La2Ni8As in Amm2
functional: r²SCAN
As NQCC (absolute value): 30.9 MHz
highest nuclear quadrupole resonance frequency of arsenic: 15.5 MHz

NaSr2IrO6 in P21/c
functional: r²SCAN
EFG V_zz (Na): 0.43 ×10²¹ V/m²
EFG asymmetry (Na): 0.89
Na NQCC (absolute value): 1.07 MHz
highest nuclear quadrupole resonance frequency of sodium: 0.603 MHz
EFG V_zz (Sr): -3.42 ×10²¹ V/m²
EFG asymmetry (Sr): 0.47

Rb₂SnF₆ in P3̄m1, trigonal, Mössbauer hyperfine parameters of 119Sn
functional: r²SCAN
Sn isomer shift δ (vs. CaSnO₃ or SnO₂): -0.24 mm/s
tin quadrupole splitting Δ: -0.28 mm/s
EFG V_zz (Sn): 3.33 ×10²¹ V/m²
EFG asymmetry (Sn): 0.00

BaAg₈Se₆ in R3̄, rhombohedral
functional: r2SCAN+rVV10
shortest Ag–Se bond length: 2.59 Å
shortest Ba–Se bond length: 3.25 Å

Ba3SrSb3 in P213
functional: r2SCAN+rVV10
mean atomic volume: 39 Å³ per atom

Hf2Ti3In3 in Immm
functional: r²SCAN
product of resistivity and electron mean free path along the least favourable axis: 41.6 ×10⁻¹⁶ Ω m²

VO(SeO₄) in C2/c, monoclinic
functional: r²SCAN
Θ_CW: 6.3 K

Zr5Te8 in C2/m
functional: r2SCAN+rVV10
DOS at the Fermi level: 0.44 per eV per atom

Na₂OsO₄ in P6̄2m, hexagonal
functional: r²SCAN
electron band mass: 14.00 m0

Li₂FeIn(P₂O₇)₂ in P1, triclinic
functional: r2SCAN+U
number of electrons in occupied 3p states per P atom: 1.1
DOS-weighted average of E − E_VBM over occupied P 3p states: -5.17 eV
number of electrons in occupied 2p states per O atom: 5.1
DOS-weighted average of E − E_VBM over occupied O 2p states: -2.77 eV

AuHf4N2S in P-6m2
functional: r²SCAN
average volume of gold atoms by Bader partitioning: 25.7 Å3
average volume of hafnium atoms by Bader partitioning: 12.7 Å3
average volume of nitrogen atoms by Bader partitioning: 12.2 Å3
average volume of sulfur atoms by Bader partitioning: 19.7 Å3

Y₄UP₅ in Immm, orthorhombic
functional: r²SCAN
DOS(E_F) (with SOC): 0.21 per eV per atom